Simulation summary

HISS predicts that Cl(O) in bixbyite Y2O3 (spin-polarized, total moment 0 μB at charge state +1 and 1 μB at charge state 0) (remark: from an extrapolated curve; such values missed their lab check) has a relaxation energy in charge state 0, from the equilibrium geometry of charge state +1 of 1.30 eV and an electron–phonon coupling strength (Huang–Rhys factor) in charge state 0, from the geometry of charge state +1 of 33.
PBEsol (partly with r2SCAN force constants) + T-matrix and Boltzmann transport gives Ba(Zn) in ZnO (electrically neutral, 1x10^20 defects/cc) (remark: the same calculation in r2SCAN missed its lab check) a defect contribution to the mean phonon scattering rate at 1.5 THz of 220 ns⁻¹, a defect contribution to the mean phonon scattering rate at 2 THz of 74 ns⁻¹, a defect contribution to the mean phonon scattering rate at 3 THz of 60 ns⁻¹ and a defect contribution to the mean phonon scattering rate at 4 THz of 42 ns⁻¹.
RPBE on r2SCAN geometries gives Ru solute in Ag in Fm-3m (remark: the same calculation in r2SCAN missed its lab check on differences between solutes) an activation energy for vacancy-mediated diffusion at equilibrium, referenced to the most stable site of 1.72 eV.
r2SCAN with HSE06 band edges gives Pb(Hf) in HfSiO4 in I4_1/amd (remark: may be too deep; a charge may not be stable; such peaks were too low in GaN) a luminescence band maximum for radiative capture of a hole by the defect with charge -2 of 2.73 eV.
LC-ωPBE-D3(BJ)/SMD//B3LYP-D4 gives the aqueous oxidation of the Si-Ge bond of SiH(GeH3)(OH)-GeH3 (a cluster model of SiGe) by peracetic acid with HF (3 further explicit waters, etchant at 1 mol/L, its parts already together, multistep oxidation) (remark: this method missed its lab check; the change with temperature is unreliable; ωB97M-V's barriers for Ge and SiGe are far above those from measured etch rates) a base-10 logarithm of the per-bond Eyring rate in s⁻¹ at 80 °C and a pre-associated etchant concentration of 1 mol L⁻¹ of -2.9.
harmonic transition-state theory on rev-vdW-DF2 predicts that the formation of SiH2N(CH3)2* and H* from SiH3N(CH3)2* on the Ni/Si-terminated NiSi(111) slab with PF3 preadsorbed at a surface density of 2.6 nm⁻² (slab area 1.16 × 10⁻¹⁴ cm² per cell) (remark: this method missed its lab check on clean surfaces' barriers; the layer rearranges into a higher form than its reference, and a lower one may exist; an adsorbed state may be short-lived; the saddle has no imaginary mode on a rigid slab; may be too fast, as any rise to the separated fragments isn't counted) has a log10(k_f/s⁻¹) at 200 °C of 8.0, a log10(k_f/s⁻¹) at 300 °C of 8.8 and a log10(k_f/s⁻¹) at 400 °C of 9.4.
DFT-PBEsol gives monolayer MoSe2 with an adsorbed Mn_2 cluster (adsorption only, no surface reaction) (remark: the same calculation in r2SCAN+rVV10 missed its lab check; rests on an intact structure that is metastable against reacting with the surface) a ΔE(upright or heaped − flat-lying) of 0.22 eV.
one-shot HSE06 on r2SCAN+rVV10 orbitals and geometries predicts that a free-standing (001) slab of antipolar orthorhombic (Pbca) ZrO2 with 6 cation layers (10.1 × 5.3 × 5.1 Å indexing cell, bare, 1 Zr replaced by La and 1 H in interstitial sites per 53 Å² cell, dopants in the second cation layer) (remark: not checked against measurements; the k-mesh can miss a band edge) has an ionisation energy at the face closer to the dopants of 7.82 eV, an ionization energy (IE) on the side opposite the dopants of 7.76 eV, a dopant-side electron affinity of 2.73 eV, an EA (far face) of 2.67 eV and a computed electronic band gap (counting any surface states) of 5.09 eV.
HISS predicts that Pt(Zr) in monoclinic ZrO2 in P2_1/c (net magnetization 1 μB (q = -3), 0 μB (q = -4), metastable geometry for q = -3) (remark: it has rearranged away from the named sites; one charge is never the lowest (negative U); such values missed their lab check) has a photon energy of vertical emission on electron capture at charge -3, if radiative of 0.19 eV and a vertical optical ionization energy, electron to the conduction band, initial charge state -4 of 3.07 eV.
DFT-r2SCAN predicts that a near-interface Ga dangling bond with three N back-bonds at SiO2 on both polar faces of Al0.25Ga0.75N (0.6 Å into the Al0.25Ga0.75N from interface 1, the metal face, (0001), of Al0.25Ga0.75N against SiO2, total charge 0, reaction: Ga• + H2 → Ga-H + H) (remark: one path at one site in one model; not checked against measurements) has a reaction energy from isolated reactants to isolated products of 1.29 eV.
r2SCAN+rVV10//rev-vdW-DF2 predicts that the conversion of adsorbed CH3CH2OH to adsorbed CH2CH2OH plus adsorbed hydrogen on Rh(111) covered beforehand by 1.3 hfac per nm² (1.57 nm² cell, hfac: hexafluoroacetylacetonate) (remark: the same calculation in rev-vdW-DF2 missed its lab check on clean surfaces' barriers; the slab's lower magnetic state isn't used; the clean surface's cell may differ in width) has a ΔE_TS relative to the clean surface (gas-phase reference for both) of -0.42 eV.
DFT-r2SCAN predicts that Cl substituting for Sc at the coincidence interface of Al3Sc(111) with Si-terminated 3C-SiC(111) (one solute atom per 1.16 nm², matched at 4:13 surface cells, rotated by 13.9°, SiC strained by 4.1% and 4.1%) (remark: this method missed its lab check; an idealized interface, with no sites tried inside the SiC; the conductor would break within itself first) has a Rice-Wang change in work of separation per solute atom, solute on the Al3Sc fracture surface (negative if embrittling) of -0.82 eV and a change in work of separation per unit area, solute on the Al3Sc fracture surface of -0.11 J m-2.
DFT-HSE06 gives Si(O) in rhombohedral AlLaO3 in R-3c a nearest-neighbour Si–O distance, charge state +6 of 1.60 Å, a displacement of Si from the lattice site in charge state +6 of 2.20 Å, a nearest-neighbour Si–O distance, charge state +4 of 1.80 Å, a displacement of Si from the lattice site in charge state +4 of 0.84 Å, a nearest-neighbour Si–O distance, charge state +2 of 1.74 Å and a displacement of Si from the lattice site in charge state +2 of 0.61 Å.
HISS predicts that a Ga vacancy near the Al2O3/Ga-terminated GaAs(001) interface (site 6.1 Å inside GaAs from interface 1, where the upper (001) face of GaAs, terminated by cations, meets Al2O3, with 4 As nearest neighbours) (remark: one site in one model; the defect moves or rebonds away from this site; not converged with the cell's size; the same calculation in HSE06 missed its lab check) has an energy of the +1/-2 transition level relative to the valence-band edge of GaAs of 0.62 eV.
DFT-r2SCAN predicts that an O atom (bonded to 1 In and 2 Ga; 3.27 Å from the defect) at interstitial H (charge -1; as a hydroxyl; nearest metals Ga at 2.3 Å, Zn at 2.6 Å, In at 2.7 Å, Ga at 2.7 Å and Ga at 3.0 Å) in amorphous InGaZnO_x (In/Ga/Zn molar ratio 3/2/1) (remark: not checked against measurements; a learned potential made the glass; it may ionize in a larger cell; metals trap two of the electrons, and in HSE06 such forms are almost never as stable as charge +1; without the cell's charged background, about 0.2 eV higher per unit of positive charge; with the core hole its sign may differ) has an initial-state O 1s core-level binding energy shift relative to the O average in the defect-free film of 0.50 eV and a change in the atom's initial-state O 1s binding energy on introducing the defect of -0.01 eV.
r2SCAN on HSE06 geometries gives Al on Zr's site next to La on Hf's site in HfZrO4 in Pc (polar orthorhombic phase, Hf and Zr in alternate (001) planes, charge -1, spin 1/2, about C1 symmetry) (remark: this charge is never the stable one) a total aluminum spin population of -0.01 electrons, a total hafnium spin population of -0.02 electrons, a total lanthanum spin population of 0.01 electrons, a total oxygen spin population of 1.02 electrons and a total zirconium spin population of 0.00 electrons.
DFT-PBEsol predicts that a Ru monomer at a triangular-microfacet B step of Ru(0001) with every third edge atom replaced by Ta (remark: the same calculation in r2SCAN+rVV10 missed its lab check on metal adatoms; the added element's arrangement is assumed) has an E_ads at the step foot (vs. free atom, negative = bound) of -6.965 eV.
rev-vdW-DF2 gives an ordered monolayer of the phosphonic acid C8H19O3P (R-PO(OH)2 → RPO3H* + H*, R = octyl, H* on a surface anion) on bare tetragonal SrTiO3(001), TiO2-ended (3.3 molecules/nm², 1 per cell) (remark: this kind of calculation missed its lab check; such changes were mostly too negative) a coating-induced work function change Δφ from the vacuum level shift under flat-band conditions of -0.92 eV.
HSE06 ΔSCF on r2SCAN+rVV10 geometries predicts that a C atom (in a molecule with no bond to the surface; bonded to H, 2 C and Ru; C-C 1.43 to 1.52 Å, C-Ru 2.16 Å; one of 4 alike) of intact adsorbed (benzene)(1,3-cyclohexadiene)ruthenium on hydroxyl-covered (0001) face of alpha-Al2O3 bearing 15.3 bridged OH groups per square nanometre (adsorbate coverage of 0.73 per nm²) (remark: its lab check passed, but had no case like this) has a C 1s BE (vs. E_vac of the adsorbate-free surface, one-point calibration to experiment) of 288.28 eV.
RPBE gives a Bi adatom on Os(0001) (remark: the same calculation in r2SCAN+rVV10 missed its lab check on metal adatoms) an energy of adsorption from the free atom (negative for stable adsorption) of -3.708 eV.
rev-vdW-DF2//r2SCAN+rVV10 predicts that the removal of one surface atom as LaF3(g) on bare hexagonal La2O3(0001) after exchange of 1.7 O/nm², each for 2 F (periodic surface cell, 1.20 nm² in area) (remark: not checked against measurements; an upper bound) has an energy required for removal at the least strongly held site found, any ligands being taken from the surface of 5.84 eV.
r2SCAN+rVV10 gives a surface Hf atom (bonded to 6 O, and to O of the adsorbate; 0.8 Å below the adsorbate-free surface's top heavy atom) beside adsorbed atomic O on bare monoclinic-phase HfO2 (-111) substrate (adsorbate coverage of 0.76 per nm²) a distance from Hf to its nearest bonded O neighbour of 1.98 Å, a maximum bond distance r_max(Hf–O) of 2.25 Å and a Hf–O bond length to the adsorbate of 2.30 Å.
rev-vdW-DF2 with spin-orbit coupling predicts that a bilayer of H-MoSTe (Te-Mo-S from the bottom) on H-MoSTe (S-Mo-Te from the bottom) in AbA BcB stacking (stacking order: bottom → top, anions: uppercase) (remark: not checked against measurements) has a VB edge position at Γ relative to E_vac on the upper side of -6.107 eV, a fraction of the VBM state localized on layer 1 from the bottom of 39 %, a fraction of the VBM state localized on layer 2 from the bottom of 61 %, a CBM at 0.59 of Γ→K vs. vacuum (top surface) of -5.186 eV, a layer-resolved CBM weight (layer 1, numbered bottom to top) of 58 % and a layer-resolved CBM weight (layer 2, numbered bottom to top) of 42 %.
DFT-PBEsol predicts that the band of the wag of NH2 bonded to Hf and Si (mixed with the twist of NH2 bonded to Hf and Si; the highest in wavenumber of 4 such; one mode per cell) at the reacting site after the step N-H* + HfBr4 → N-HfBr3* + HBr on β-Si3N4(0001) with 6.0 NH2 and 6.0 NH per nm² (1.5 nm² cell) (remark: not checked against measurements; the product may have lower forms; rough, from few k-points) has an absolute IR intensity A per cell (E ∥ surface, both directions summed) of 320 km/mol.